Computed values

La8PtAu2 (space group C2/m), (110) surface, 10.0 Å film by HSE12s (remark: doubtful: it includes the strain energy of another functional's geometry) => γ_surf 0.80 J/m2
BeHg2Te3 (space group Cmc21), (100) surface, 19.6 Å film by PBEsol => γ_surf 0.16 J/m2